At the PET-OMAD-S (machine-learned potential) level, Li4HfS4 (space group I-42m) shows a lowest optical phonon at the zone centre (negative if imaginary) of 112.0 cm⁻¹.
At the SG4 level, ZrTa2C (space group Cmmm) shows a lowest optical phonon at the zone centre (negative if imaginary) of 111.9 cm⁻¹.
At the PET-OMat-S (machine-learned potential) level, MgCuMo2O8 (space group P2) shows a lowest optical phonon at the zone centre (negative if imaginary) of 101.9 cm⁻¹.
At the MACE-MPA-0+D3(BJ) (machine-learned potential) level, CdLa2MnO6 (space group R-3) shows a lowest optical phonon at the zone centre (negative if imaginary) of 82.24 cm⁻¹.